Computed values

At the DFT-r2SCAN level, Pb2SnTiS6 (Pmm2) shows an average DOS within approximately ±0.2 eV of the Fermi level of 0.073 states/eV per atom.